Computed values

[MACE-MPA-0 (machine-learned potential)] YScAlN3 (No. 156), biaxially strained by +1% in the (0001) plane: volume = 11.7 Å³/atom